Simulation summary

Calculations on C13H6F4O4Se in P212121, No. 19 with HSE06+D3(BJ) yield a formation energy of -0.5 eV/atom.
Calculations on CoO in P42/mmc, No. 131 with r2SCAN meta-GGA (remark: doubtful) yield a net magnetic moment of 0.1 μB/atom.